OH-terminated amorphous SiO2 (4.1 OH nm⁻²), band of the O-H stretch of weakly hydrogen-bonded OH bonded to Si (3 modes per cell) at the reacting site after the step O-H* + HfCl4 → O-HfCl3* + HCl, 1.5 nm² surface cell by r²SCAN+rVV10 (remark: one small patch, and a learned potential made the glass; the product may have lower forms) → mean length of the stretching bonds 0.965 Å, Cartesian force constant between the bond's two atoms (along the bond) 47.9 eV/Å², hydrogen-bond length from H to Cl or O 2.43 Å
otherwise H-covered Si(110), band of the symmetric C-H stretch of CH3 bonded to Si (one mode per cell) at the reacting site after the step SiH3CH3(g) → SiH2CH3* + H* (at two bonded surface atoms (bare Si and bare Si)), 1.3 nm² cell by r²SCAN+rVV10 (remark: the product may have lower forms) → mean length of the stretching bonds 1.093 Å, Cartesian force constant between the bond's two atoms (along the bond) 30.4 eV/Å²